Al5N2SbP2 (Cm) / r2SCAN+D4 (remark: doubtful: it includes the strain energy of another functional's geometry) / mixing energy relative to Al<sub>5</sub>N<sub>2</sub>P<sub>3</sub> and Al<sub>5</sub>N<sub>2</sub>Sb<sub>3</sub> in the Imm2 structure: 14.62 meV/atom
monoclinic Al<sub>5</sub>N<sub>2</sub>PSb<sub>2</sub> (Cm) / HISS (remark: doubtful) / mixing energy relative to Al<sub>5</sub>N<sub>2</sub>P<sub>3</sub> and Al<sub>5</sub>N<sub>2</sub>Sb<sub>3</sub> in the Imm2 structure: 46.79 meV/atom